Calculated properties

harmonic transition-state theory on rev-vdW-DF2 predicts that the reaction AlClI3* → AlClI2* + I* on Al/Ni-terminated NiAl(110) (remark: this method missed its lab check on barriers; a pose with a barely broken bond is lower; the saddle has no imaginary mode on a rigid slab) has a lg(k_rev/s⁻¹) at 300 °C, site-normalised, unit coverages of 11.6.

HSE06 ΔSCF on r2SCAN+rVV10 geometries gives an O atom (in C6MoO6; bonded to C, and to Si of the surface) of reacted Mo(CO)6 (turned into C6H2MoNO6 (with NH2 from the slab, on Si)) on amorphous Si3N4 with 4.3 NH2 and 4.3 NH per nm² (coverage 0.86 per nm²) (remark: its lab check passed, but had no case like this; one small patch, and a learned potential made the glass; the surface is metastable, as it has a lower form; other products may be lower) an O 1s binding energy (referenced to the vacuum level of the adsorbate-free surface, calibrated to one measured line) of 536.54 eV.

ωB97X-D3(BJ) predicts that gaseous AsOI2⁻ (singlet, anion of: diiodooxoarsenic) has a ZPVE of 0.113 eV.

r2SCAN+rVV10//PBE0-D3(BJ) gives the gas-phase reaction Al(MeCp)Cl2 → AlHCl2 + cyclo[C(CH2)CHCHCHCH] (remark: not checked against measurements) a ΔHr(T = 298 K) of 214.7 kJ/mol.

rev-vdW-DF2 gives the bond scission of adsorbed CCHC(C)CH(C)O that gives CCHC(C)CHC* and O* on ruthenium (101̄1) (remark: this method missed its lab check) an energy barrier for the surface reaction from the adsorbed initial state of 0.24 eV.

r²SCAN predicts that an In atom (bonded to 6 O at 2.10 to 2.55 Å) in amorphous In-Ga-Zn-O (In:Ga:Zn = 5:1:6) (defect-free, quenched sample 1) (remark: such values missed their lab check, which had only other elements; a learned potential made the glass) has an indium-115 quadrupolar coupling C_Q of -236 MHz and an asymmetry ηQ of the quadrupole coupling tensor of 0.57.

rev-vdW-DF2 gives Si₃H₈/CoSi(100) with mixed Co/Si termination (remark: this method missed its lab check; an adsorbate has partly split; some starts fell apart, so it may be short-lived) an Ead (negative = bound) of -3.47 eV and an E_form using SiH₄ gas and H₂ gas as references of -3.31 eV.

DD-RSH-CAM predicts that Ba(Zn) in ZnInGaO₄ [R3m, no. 160] (remark: the carriers may be the host's own; a charge may not be stable; the host's gap may be too wide) has a (+2/+1) thermodynamic transition level above the valence band edge of 0.45 eV and a (+2/+1) thermodynamic transition level below the conduction band edge of 4.01 eV.

r2SCAN+rVV10 gives the CH₂F₂/Si(100) adsorption system, bare p(2×2) substrate with buckled dimers (coverage 0.85 per nm², intact) a shortest nonbonded F···Si distance between adsorbate F and surface Si of 2.48 Å, a largest change in C–F bond distance upon adsorption of 0.029 Å and a largest change in C–H bond distance upon adsorption of -0.003 Å.

HSE06 ΔSCF on r2SCAN geometries predicts that the O atom (of those within 4 Å) whose 1s level changes most at an O vacancy (charge +2) in amorphous In-Ga-Zn oxide (In:Ga:Zn = 4:1:1) (remark: not checked against measurements; a learned potential made the glass; some sites include a lasting rearrangement of the glass) has a 1σ width of the O 1s core-level shift (CLS) distribution for 16 sites of 0.34 eV.

r2SCAN with semicore states predicts that a Ga atom (bonded to 4 O at 1.80 to 1.87 Å) in non-crystalline Ga-Zn oxide of metal composition Ga:Zn = 1:1 (defect-free, quenched sample 1) (remark: such values missed their lab check; a learned potential made the glass) has a C_Q (e²qQ/h) of ⁷¹Ga of 18.0 MHz.

r2SCAN+rVV10 predicts that cation-deficient rocksalt Al₀.₆₇Sc₀.₃₃N with 12.5% Si and 4.17% compensating vacancies on the cation sublattice (stress-free, one quasi-random Al24Sc16Si6N48 cell) has a cell volume normalised by the number of cation sites of 18.51 Å^3.